{"formula": "HfTiRh6", "sg": "P4/mmm", "xc": "DFT-r2SCAN", "lattice parameter a [angstrom]": 5.485, "cell length c [angstrom]": 3.853}
{"formula": "FeIr6Ga5", "sg": "C2/m", "case": "Al substituting for Ga (site 3 of 3), 1 in 10", "xc": "DFT-r2SCAN", "lattice parameter a [angstrom]": 7.380, "b-axis lattice constant [angstrom]": 12.82, "cell length c [angstrom]": 4.270, "average bond length at the dopant site (8 nearest neighbors) [angstrom]": 2.608, "per-atom volume change ΔV/V0 [%]": -0.246}
{"formula": "Sr2CaNAs", "sg": "Imma", "case": "arsenic-site phosphorus, 1 in 8", "xc": "DFT-HSE06", "lattice parameter a [angstrom]": 7.159, "b-axis lattice constant [angstrom]": 9.442, "cell length c [angstrom]": 7.242, "average bond length at the dopant site (11 nearest neighbors) [angstrom]": 3.447, "per-atom volume change ΔV/V0 [%]": -0.348}
{"formula": "NiZrGeAs", "sg": "P4/nmm", "case": "Pt substituting for Ni, 1 in 8", "xc": "DFT-r2SCAN", "lattice parameter a [angstrom]": 3.729, "cell length c [angstrom]": 9.373, "average bond length at the dopant site (8 nearest neighbors) [angstrom]": 2.588, "per-atom volume change ΔV/V0 [%]": 1.191}
{"formula": "CoPdSn2", "sg": "P-3m1", "xc": "DFT-PBEsol", "lattice parameter a [angstrom]": 3.937, "cell length c [angstrom]": 5.366, "density [g/cm³]": 9.286, "average distance from each atom to its closest neighbor [angstrom]": 2.600, "shortest interatomic contact [angstrom]": 2.572}
{"formula": "Ge4Si11C", "sg": "Pm", "case": "silicon-site magnesium (site 9 of 11), 1 in 22", "xc": "DFT-r2SCAN", "remark": "doubtful: the cell, or its vacuum, may be too small for this result", "lattice parameter a [angstrom]": 6.570, "b-axis lattice constant [angstrom]": 3.773, "cell length c [angstrom]": 12.74, "average bond length at the dopant site (4 nearest neighbors) [angstrom]": 2.647, "per-atom volume change ΔV/V0 [%]": 0.355}
{"formula": "CdIn2S2Se2", "sg": "C2", "case": "sulfur-site tellurium, 1 in 10", "xc": "DFT-r2SCAN", "lattice parameter a [angstrom]": 8.248, "b-axis lattice constant [angstrom]": 11.47, "cell length c [angstrom]": 5.848, "average bond length at the dopant site (3 nearest neighbors) [angstrom]": 2.788, "per-atom volume change ΔV/V0 [%]": 1.788}
{"formula": "Zr4ZnInC2", "sg": "P-6m2", "case": "zinc-site gallium, 1 in 4", "xc": "DFT-r2SCAN", "lattice parameter a [angstrom]": 3.342, "cell length c [angstrom]": 14.67, "average bond length at the dopant site (12 nearest neighbors) [angstrom]": 3.176, "per-atom volume change ΔV/V0 [%]": -0.143}
{"formula": "CaAuZnGa2", "sg": "Imm2", "xc": "DFT-r2SCAN", "lattice parameter a [angstrom]": 4.139, "b-axis lattice constant [angstrom]": 4.235, "cell length c [angstrom]": 11.16}
{"formula": "Ba2SrMgO", "sg": "P4/mmm", "xc": "DFT-r2SCAN", "lattice parameter a [angstrom]": 5.710, "cell length c [angstrom]": 5.125}
{"formula": "Mg4Pd5Au", "sg": "P4/mmm", "xc": "DFT-r2SCAN", "lattice parameter a [angstrom]": 3.222, "cell length c [angstrom]": 15.22, "density [g/cm³]": 8.682, "average distance from each atom to its closest neighbor [angstrom]": 2.717, "shortest interatomic contact [angstrom]": 2.679}
{"formula": "Nb7Rh", "sg": "R-3m", "xc": "DFT-r2SCAN", "lattice parameter a [angstrom]": 9.271, "cell length c [angstrom]": 11.20}